compound; symmetry; system; functional; remark; result
Na3NpO4(OH)2; Fdd2, orthorhombic; hole carriers; r²SCAN+SOC; "The undoped crystal's own electrons and holes change the coefficient by 10 μV/K or more up to 10¹⁸ per cm³ at 900 K, and the second set's often at heavier doping and lower temperature too. Those values hang on the gap, and on giving electrons and holes the same relaxation time. r2SCAN usually makes a gap too narrow. HSE06 gives these bands a gap of 3.14 eV; The holes are so heavy that they may hop rather than move in bands, which the calculation assumes"; "absolute Seebeck coefficient S(T = 900 K) at doping level N = 1e+18 cm⁻³ 748 μV K⁻¹; absolute Seebeck coefficient S(T = 900 K) at doping level N = 1e+19 cm⁻³ 590 μV K⁻¹; absolute Seebeck coefficient S(T = 900 K) at doping level N = 1e+20 cm⁻³ 393 μV K⁻¹; absolute Seebeck coefficient S(T = 900 K) at doping level N = 1e+21 cm⁻³ 193 μV K⁻¹"
Pb3O4; P42/mbc; electrons; r²SCAN+SOC; -; "absolute Seebeck coefficient S(T = 900 K) at doping level N = 1e+18 cm⁻³ -523 μV K⁻¹; absolute Seebeck coefficient S(T = 900 K) at doping level N = 1e+19 cm⁻³ -327 μV K⁻¹; absolute Seebeck coefficient S(T = 900 K) at doping level N = 1e+20 cm⁻³ -150 μV K⁻¹"
Sr3CaPtO6; R-3c, rhombohedral; hole carriers; r²SCAN+SOC; The holes are so heavy that they may hop rather than move in bands, which the calculation assumes; "absolute Seebeck coefficient S(T = 900 K) at doping level N = 1e+18 cm⁻³ 801 μV K⁻¹; absolute Seebeck coefficient S(T = 900 K) at doping level N = 1e+19 cm⁻³ 603 μV K⁻¹; absolute Seebeck coefficient S(T = 900 K) at doping level N = 1e+20 cm⁻³ 404 μV K⁻¹; absolute Seebeck coefficient S(T = 900 K) at doping level N = 1e+21 cm⁻³ 202 μV K⁻¹"
B2 TiOs; Pm-3m; holes; r²SCAN+SOC; The undoped crystal's own electrons and holes change the coefficient by 10 μV/K or more up to 10²¹ per cm³ at 300 K, up to 10²¹ at 600 K and up to 10²¹ at 900 K, and the second set's often at heavier doping and lower temperature too. Those values hang on the overlap, and on giving electrons and holes the same relaxation time. HSE06 gives these bands no gap; "absolute Seebeck coefficient S(T = 900 K) at doping level N = 1e+18 cm⁻³ 9 μV K⁻¹; absolute Seebeck coefficient S(T = 900 K) at doping level N = 1e+19 cm⁻³ 9 μV K⁻¹; absolute Seebeck coefficient S(T = 900 K) at doping level N = 1e+20 cm⁻³ 9 μV K⁻¹; absolute Seebeck coefficient S(T = 900 K) at doping level N = 1e+21 cm⁻³ 12 μV K⁻¹"
Na3Ir(NO2)6; R-3m; electrons; HSE06+SOC; The electrons are so heavy that they may hop rather than move in bands, which the calculation assumes; "absolute Seebeck coefficient S(T = 900 K) at doping level N = 1e+18 cm⁻³ -820 μV K⁻¹; absolute Seebeck coefficient S(T = 900 K) at doping level N = 1e+19 cm⁻³ -622 μV K⁻¹; absolute Seebeck coefficient S(T = 900 K) at doping level N = 1e+20 cm⁻³ -423 μV K⁻¹; absolute Seebeck coefficient S(T = 900 K) at doping level N = 1e+21 cm⁻³ -221 μV K⁻¹"
barite-type KClO4; -; n-type conduction; HSE06+SOC; -; "absolute Seebeck coefficient S(T = 900 K) at doping level N = 1e+18 cm⁻³ -563 μV K⁻¹; absolute Seebeck coefficient S(T = 900 K) at doping level N = 1e+19 cm⁻³ -366 μV K⁻¹; absolute Seebeck coefficient S(T = 900 K) at doping level N = 1e+20 cm⁻³ -180 μV K⁻¹"
SnTa2O6; C2/c, monoclinic; n-type conduction; HSE06+SOC; -; "absolute Seebeck coefficient S(T = 900 K) at doping level N = 1e+18 cm⁻³ -784 μV K⁻¹; absolute Seebeck coefficient S(T = 900 K) at doping level N = 1e+19 cm⁻³ -586 μV K⁻¹; absolute Seebeck coefficient S(T = 900 K) at doping level N = 1e+20 cm⁻³ -387 μV K⁻¹; absolute Seebeck coefficient S(T = 900 K) at doping level N = 1e+21 cm⁻³ -186 μV K⁻¹"
Ca2MoO5; C2, monoclinic; n-type conduction; r²SCAN+SOC; The electrons are so heavy that they may hop rather than move in bands, which the calculation assumes; "absolute Seebeck coefficient S(T = 900 K) at doping level N = 1e+18 cm⁻³ -875 μV K⁻¹; absolute Seebeck coefficient S(T = 900 K) at doping level N = 1e+19 cm⁻³ -676 μV K⁻¹; absolute Seebeck coefficient S(T = 900 K) at doping level N = 1e+20 cm⁻³ -478 μV K⁻¹; absolute Seebeck coefficient S(T = 900 K) at doping level N = 1e+21 cm⁻³ -280 μV K⁻¹"
Na2ZnS2; Ibam; holes; r²SCAN+SOC; -; "absolute Seebeck coefficient S(T = 900 K) at doping level N = 1e+18 cm⁻³ 790 μV K⁻¹; absolute Seebeck coefficient S(T = 900 K) at doping level N = 1e+19 cm⁻³ 592 μV K⁻¹; absolute Seebeck coefficient S(T = 900 K) at doping level N = 1e+20 cm⁻³ 395 μV K⁻¹; absolute Seebeck coefficient S(T = 900 K) at doping level N = 1e+21 cm⁻³ 204 μV K⁻¹"
Ca(NH2)2; P21/c, monoclinic; n-type conduction; r²SCAN+SOC; -; "absolute Seebeck coefficient S(T = 900 K) at doping level N = 1e+18 cm⁻³ -541 μV K⁻¹; absolute Seebeck coefficient S(T = 900 K) at doping level N = 1e+19 cm⁻³ -345 μV K⁻¹; absolute Seebeck coefficient S(T = 900 K) at doping level N = 1e+20 cm⁻³ -162 μV K⁻¹"
Ga3AlP4; I-42m, tetragonal; hole carriers; HSE06+SOC; -; "absolute Seebeck coefficient S(T = 900 K) at doping level N = 1e+18 cm⁻³ 691 μV K⁻¹; absolute Seebeck coefficient S(T = 900 K) at doping level N = 1e+19 cm⁻³ 493 μV K⁻¹; absolute Seebeck coefficient S(T = 900 K) at doping level N = 1e+20 cm⁻³ 298 μV K⁻¹; absolute Seebeck coefficient S(T = 900 K) at doping level N = 1e+21 cm⁻³ 124 μV K⁻¹"
KScH2As2O8; C2/c, monoclinic; n-type conduction; HSE06+SOC; -; "absolute Seebeck coefficient S(T = 900 K) at doping level N = 1e+18 cm⁻³ -559 μV K⁻¹; absolute Seebeck coefficient S(T = 900 K) at doping level N = 1e+19 cm⁻³ -362 μV K⁻¹; absolute Seebeck coefficient S(T = 900 K) at doping level N = 1e+20 cm⁻³ -177 μV K⁻¹"
Ba2HfSnO6; Fm-3m; electrons; r²SCAN+SOC; -; "absolute Seebeck coefficient S(T = 900 K) at doping level N = 1e+18 cm⁻³ -634 μV K⁻¹; absolute Seebeck coefficient S(T = 900 K) at doping level N = 1e+19 cm⁻³ -437 μV K⁻¹; absolute Seebeck coefficient S(T = 900 K) at doping level N = 1e+20 cm⁻³ -252 μV K⁻¹; absolute Seebeck coefficient S(T = 900 K) at doping level N = 1e+21 cm⁻³ -102 μV K⁻¹"
Th2Re2Si2C; C2/m; electrons; HSE06+SOC; -; "absolute Seebeck coefficient S(T = 900 K) at doping level N = 1e+18 cm⁻³ -15 μV K⁻¹; absolute Seebeck coefficient S(T = 900 K) at doping level N = 1e+19 cm⁻³ -15 μV K⁻¹; absolute Seebeck coefficient S(T = 900 K) at doping level N = 1e+20 cm⁻³ -21 μV K⁻¹; absolute Seebeck coefficient S(T = 900 K) at doping level N = 1e+21 cm⁻³ -52 μV K⁻¹"
ScMo2O7F; P2/c, monoclinic; hole carriers; r²SCAN+SOC; -; "absolute Seebeck coefficient S(T = 900 K) at doping level N = 1e+18 cm⁻³ 792 μV K⁻¹; absolute Seebeck coefficient S(T = 900 K) at doping level N = 1e+19 cm⁻³ 594 μV K⁻¹; absolute Seebeck coefficient S(T = 900 K) at doping level N = 1e+20 cm⁻³ 396 μV K⁻¹; absolute Seebeck coefficient S(T = 900 K) at doping level N = 1e+21 cm⁻³ 206 μV K⁻¹"
pyrochlore La2Hf2O7; Fd-3m; holes; r²SCAN+SOC; -; "absolute Seebeck coefficient S(T = 900 K) at doping level N = 1e+18 cm⁻³ 785 μV K⁻¹; absolute Seebeck coefficient S(T = 900 K) at doping level N = 1e+19 cm⁻³ 587 μV K⁻¹; absolute Seebeck coefficient S(T = 900 K) at doping level N = 1e+20 cm⁻³ 390 μV K⁻¹; absolute Seebeck coefficient S(T = 900 K) at doping level N = 1e+21 cm⁻³ 202 μV K⁻¹"
Ca2LuNbO6; P21/c; holes; r²SCAN+SOC; -; "absolute Seebeck coefficient S(T = 900 K) at doping level N = 1e+18 cm⁻³ 868 μV K⁻¹; absolute Seebeck coefficient S(T = 900 K) at doping level N = 1e+19 cm⁻³ 670 μV K⁻¹; absolute Seebeck coefficient S(T = 900 K) at doping level N = 1e+20 cm⁻³ 472 μV K⁻¹; absolute Seebeck coefficient S(T = 900 K) at doping level N = 1e+21 cm⁻³ 274 μV K⁻¹"
C3H4AgN3; Pna21, orthorhombic; n-type conduction; r²SCAN+SOC; -; "absolute Seebeck coefficient S(T = 900 K) at doping level N = 1e+18 cm⁻³ -729 μV K⁻¹; absolute Seebeck coefficient S(T = 900 K) at doping level N = 1e+19 cm⁻³ -531 μV K⁻¹; absolute Seebeck coefficient S(T = 900 K) at doping level N = 1e+20 cm⁻³ -336 μV K⁻¹; absolute Seebeck coefficient S(T = 900 K) at doping level N = 1e+21 cm⁻³ -153 μV K⁻¹"
PtGeS; Pca21, orthorhombic; hole carriers; HSE06+SOC; -; "absolute Seebeck coefficient S(T = 900 K) at doping level N = 1e+18 cm⁻³ 720 μV K⁻¹; absolute Seebeck coefficient S(T = 900 K) at doping level N = 1e+19 cm⁻³ 524 μV K⁻¹; absolute Seebeck coefficient S(T = 900 K) at doping level N = 1e+20 cm⁻³ 328 μV K⁻¹; absolute Seebeck coefficient S(T = 900 K) at doping level N = 1e+21 cm⁻³ 149 μV K⁻¹"
CsSnSe3; P-1, triclinic; hole carriers; HSE06+SOC; -; "absolute Seebeck coefficient S(T = 900 K) at doping level N = 1e+18 cm⁻³ 764 μV K⁻¹; absolute Seebeck coefficient S(T = 900 K) at doping level N = 1e+19 cm⁻³ 566 μV K⁻¹; absolute Seebeck coefficient S(T = 900 K) at doping level N = 1e+20 cm⁻³ 368 μV K⁻¹; absolute Seebeck coefficient S(T = 900 K) at doping level N = 1e+21 cm⁻³ 173 μV K⁻¹"
MgSnN2; I-42d, tetragonal; n-type conduction; r²SCAN+SOC; -; "absolute Seebeck coefficient S(T = 900 K) at doping level N = 1e+18 cm⁻³ -417 μV K⁻¹; absolute Seebeck coefficient S(T = 900 K) at doping level N = 1e+19 cm⁻³ -227 μV K⁻¹; absolute Seebeck coefficient S(T = 900 K) at doping level N = 1e+20 cm⁻³ -84 μV K⁻¹"
ZnIn2SeS3; P1, triclinic; hole carriers; HSE06+SOC; -; "absolute Seebeck coefficient S(T = 900 K) at doping level N = 1e+18 cm⁻³ 703 μV K⁻¹; absolute Seebeck coefficient S(T = 900 K) at doping level N = 1e+19 cm⁻³ 506 μV K⁻¹; absolute Seebeck coefficient S(T = 900 K) at doping level N = 1e+20 cm⁻³ 315 μV K⁻¹; absolute Seebeck coefficient S(T = 900 K) at doping level N = 1e+21 cm⁻³ 158 μV K⁻¹"
BeP2; P41212, tetragonal; n-type conduction; HSE06+SOC; -; "absolute Seebeck coefficient S(T = 900 K) at doping level N = 1e+18 cm⁻³ -663 μV K⁻¹; absolute Seebeck coefficient S(T = 900 K) at doping level N = 1e+19 cm⁻³ -465 μV K⁻¹; absolute Seebeck coefficient S(T = 900 K) at doping level N = 1e+20 cm⁻³ -269 μV K⁻¹; absolute Seebeck coefficient S(T = 900 K) at doping level N = 1e+21 cm⁻³ -101 μV K⁻¹"
AgMgRhF6; P-31c, trigonal; hole carriers; r²SCAN+SOC; The holes are so heavy that they may hop rather than move in bands, which the calculation assumes; "absolute Seebeck coefficient S(T = 900 K) at doping level N = 1e+18 cm⁻³ 873 μV K⁻¹; absolute Seebeck coefficient S(T = 900 K) at doping level N = 1e+19 cm⁻³ 674 μV K⁻¹; absolute Seebeck coefficient S(T = 900 K) at doping level N = 1e+20 cm⁻³ 476 μV K⁻¹; absolute Seebeck coefficient S(T = 900 K) at doping level N = 1e+21 cm⁻³ 278 μV K⁻¹"